{"compound": "Sc2W4Ge3C3", "space_group": "C2/c", "method": "DFT (r2SCAN)", "nearest neighbours (W–C) [Å]": 2.09, "nearest neighbours (Sc–C) [Å]": 2.28, "nearest neighbours (W–Ge) [Å]": 2.71}
{"compound": "Cu2YLiAs2", "space_group": "P-3m1", "method": "DFT (r2SCAN)", "nearest neighbours (Cu–As) [Å]": 2.42, "nearest neighbours (Li–Cu) [Å]": 2.62, "nearest neighbours (Y–As) [Å]": 2.95}
{"compound": "Mo13UP9", "space_group": "P-6m2", "method": "DFT (r2SCAN)", "nearest neighbours (Mo–P) [Å]": 2.38, "nearest neighbours (U–P) [Å]": 2.92}
{"compound": "Co4GaSb12", "space_group": "Im-3", "method": "DFT (r2SCAN)", "nearest neighbours (Co–Sb) [Å]": 2.54, "nearest neighbours (Ga–Sb) [Å]": 3.36}
{"compound": "BaMnRuAs2", "space_group": "I-4m2", "method": "DFT (r2SCAN)", "nearest neighbours (Mn–As) [Å]": 2.46, "nearest neighbours (Ru–As) [Å]": 2.46, "nearest neighbours (Ba–As) [Å]": 3.42}
{"compound": "Ni2Ti5", "space_group": "C2/c", "method": "DFT (r2SCAN)", "nearest neighbours (Ti–Ni) [Å]": 2.28}
{"compound": "Sc2Pd4ZnIn", "space_group": "R-3m", "method": "DFT (r2SCAN)", "nearest neighbours (Pd–Zn) [Å]": 2.69, "nearest neighbours (Sc–Pd) [Å]": 2.70, "nearest neighbours (Pd–In) [Å]": 2.82}
{"compound": "PuCuKBr5", "space_group": "C2/c", "method": "r2SCAN+rVV10", "nearest neighbours (Cu–Br) [Å]": 2.42, "nearest neighbours (Pu–Br) [Å]": 2.87, "nearest neighbours (K–Br) [Å]": 3.23}
{"compound": "Al16Os7Sc6", "space_group": "Fm-3m", "method": "DFT (r2SCAN)", "nearest neighbours (Os–Al) [Å]": 2.52, "nearest neighbours (Sc–Al) [Å]": 2.92}
{"compound": "SnZnP4O12", "space_group": "C2/c", "method": "DFT (r2SCAN)", "nearest neighbours (P–O) [Å]": 1.48, "nearest neighbours (Zn–O) [Å]": 1.97, "nearest neighbours (Sn–O) [Å]": 2.52}
{"compound": "Ba2GeO4", "space_group": "P21/c", "method": "DFT (r2SCAN)", "nearest neighbours (Ge–O) [Å]": 1.76, "nearest neighbours (Ba–O) [Å]": 2.51}
{"compound": "Pb3B3O10N", "space_group": "Pnma", "method": "DFT (r2SCAN)", "nearest neighbours (N–O) [Å]": 1.25, "nearest neighbours (B–O) [Å]": 1.36, "nearest neighbours (Pb–O) [Å]": 2.29}
{"compound": "Ca2ZnSi", "space_group": "Amm2", "method": "DFT (r2SCAN)", "nearest neighbours (Zn–Si) [Å]": 2.47, "nearest neighbours (Ca–Zn) [Å]": 3.08, "nearest neighbours (Ca–Si) [Å]": 3.15}
{"compound": "KBeAmF6", "space_group": "P21/m", "method": "DFT (r2SCAN)", "nearest neighbours (Be–F) [Å]": 1.54, "nearest neighbours (Am–F) [Å]": 2.35, "nearest neighbours (K–F) [Å]": 2.75}
{"compound": "K2BaCd2O4", "space_group": "C2/m", "method": "DFT (r2SCAN)", "nearest neighbours (Cd–O) [Å]": 2.10, "nearest neighbours (Ba–O) [Å]": 2.67, "nearest neighbours (K–O) [Å]": 2.74}
{"compound": "SnPd2LaP", "space_group": "P4/nmm", "method": "DFT (r2SCAN)", "nearest neighbours (Pd–P) [Å]": 2.37, "nearest neighbours (Pd–Sn) [Å]": 2.75, "nearest neighbours (La–P) [Å]": 3.20}
{"compound": "Be2NaKF6", "space_group": "C2/c", "method": "DFT (r2SCAN)", "nearest neighbours (Be–F) [Å]": 1.51, "nearest neighbours (Na–F) [Å]": 2.27, "nearest neighbours (K–F) [Å]": 2.66}
{"compound": "Cu6Zn8Ge", "space_group": "R-3", "method": "DFT (r2SCAN)", "nearest neighbours (Cu–Ge) [Å]": 2.43, "nearest neighbours (Cu–Zn) [Å]": 2.44}
{"compound": "IrZr3S", "space_group": "Cmcm", "method": "DFT (r2SCAN)", "nearest neighbours (Zr–S) [Å]": 2.51, "nearest neighbours (Zr–Ir) [Å]": 2.70}
{"compound": "Al2Rh2Mg", "space_group": "P4/mbm", "method": "DFT (r2SCAN)", "nearest neighbours (Rh–Al) [Å]": 2.52, "nearest neighbours (Mg–Al) [Å]": 2.80}
{"compound": "Cu6MgSi2", "space_group": "P4/mmm", "method": "DFT (r2SCAN)", "nearest neighbours (Si–Si) [Å]": 2.30, "nearest neighbours (Cu–Si) [Å]": 2.31, "nearest neighbours (Cu–Cu) [Å]": 2.49, "nearest neighbours (Mg–Si) [Å]": 3.03}
{"compound": "PaPmSe4", "space_group": "C2/m", "method": "r2SCAN+rVV10", "nearest neighbours (Pa–Se) [Å]": 2.73, "nearest neighbours (Pm–Se) [Å]": 2.92}
{"compound": "InZnAg6", "space_group": "R-3", "method": "DFT (r2SCAN)", "nearest neighbours (Ag–Ag) [Å]": 2.63, "nearest neighbours (Ag–Zn) [Å]": 2.77, "nearest neighbours (Ag–In) [Å]": 2.91}
{"compound": "alpha-NaFeO2-type ErKSe2", "method": "r2SCAN+rVV10", "nearest neighbours (Er–Se) [Å]": 2.85, "nearest neighbours (K–Se) [Å]": 3.26}
{"compound": "TiZrSr2O6", "space_group": "Fm-3m", "method": "DFT (r2SCAN)", "nearest neighbours (Ti–O) [Å]": 1.95, "nearest neighbours (Zr–O) [Å]": 2.07, "nearest neighbours (Sr–O) [Å]": 2.85}
{"compound": "SrPbSiS4", "space_group": "P21/m", "method": "r2SCAN+rVV10", "nearest neighbours (Si–S) [Å]": 2.11, "nearest neighbours (Pb–S) [Å]": 2.90, "nearest neighbours (Sr–S) [Å]": 3.00}
{"compound": "IrSrSbO6", "space_group": "P-31c", "method": "DFT (r2SCAN)", "nearest neighbours (Ir–O) [Å]": 1.97, "nearest neighbours (Sb–O) [Å]": 2.00, "nearest neighbours (Sr–O) [Å]": 2.55}
{"compound": "CrMo8W2", "space_group": "C2/m", "method": "DFT (r2SCAN)", "nearest neighbours (Mo–Cr) [Å]": 2.69, "nearest neighbours (Mo–Mo) [Å]": 2.70, "nearest neighbours (W–W) [Å]": 2.72}
{"compound": "Pt2FeGe", "space_group": "Fmmm", "method": "DFT (r2SCAN)", "nearest neighbours (Fe–Ge) [Å]": 2.48, "nearest neighbours (Pt–Ge) [Å]": 2.50}
{"compound": "Y3PSe2", "space_group": "P-3m1", "method": "DFT (r2SCAN)", "nearest neighbours (Y–P) [Å]": 2.78, "nearest neighbours (Y–Se) [Å]": 2.88}
{"compound": "Ru2NiSr3O9", "space_group": "P-3m1", "method": "r2SCAN+U", "nearest neighbours (Ru–O) [Å]": 1.90, "nearest neighbours (Ni–O) [Å]": 2.02, "nearest neighbours (Sr–O) [Å]": 2.75}
{"compound": "RhPdCuIn", "space_group": "F-43m", "method": "DFT (r2SCAN)", "nearest neighbours (Pd–Cu) [Å]": 2.68, "nearest neighbours (Rh–Cu) [Å]": 2.68, "nearest neighbours (Rh–In) [Å]": 2.68}